With LDA (VWN), we obtain for AlFeCo (space group I4mm, tetragonal) a DOS near E<sub>F</sub> (about ±0.2 eV) of 0.685 states/eV per atom, an average Fermi velocity of 2.913 10⁵ m/s, a spin polarization ratio near the Fermi energy of -30.40 % and a largest on-site spin moment of 1.926 μB. With r2SCAN, we obtain for NiCa<sub>4</sub>S<sub>6</sub> (space group R-3c, rhombohedral) a compression modulus of 50 GPa. Calculations on CoIr<sub>2</sub>Nb (space group P4/mmm, tetragonal) with vdW-DF-cx yield a DOS near E<sub>F</sub> (about ±0.2 eV) of 0.533 states/eV per atom and an average Fermi velocity of 4.826 10⁵ m/s. Calculations on Cu<sub>2</sub>Rb<sub>2</sub>STe (space group Amm2, orthorhombic) with LDA yield an E<sub>form</sub> of -0.63 eV/atom. With LDA, we obtain for CoTe5 (space group Cmmm) a volume per atom of 26.9 Å^3/atom. With MS2, we obtain for TlBa<sub>2</sub>PCl<sub>2</sub> (space group P-6m2, hexagonal) (+3% isotropic strain within the (0001) plane) an average electron effective mass of 0.42 mₑ. With r2SCAN, we obtain for SnGe2SiTe8 (space group P-4) (remark: doubtful: it relaxed to a cell whose proportions differ from the given one's by over 8%) an E<sub>onset</sub> (α = 10 μm⁻¹) of 1.696 eV, a R(589 nm) of 34.38 %, a refractive index n (λ = 589 nm) of 3.438, an imaginary part of the refractive index at 589 nm of 1.123, a refractive index n (λ = 193 nm) of 1.427 and an imaginary part of the refractive index at 193 nm of 1.847. Calculations on Zn<sub>3</sub>CdO<sub>4</sub> (space group R-3m, rhombohedral) (+2% biaxial strain parallel to (0001), zero out-of-plane strain) with r2SCAN yield an optical transition energy (median) of 7.195 eV, an E<sub>strained</sub> − E<sub>unstrained</sub> of 10.33 meV/atom and an average of the two in-plane principal stresses (tension taken as positive) of 7.442 GPa.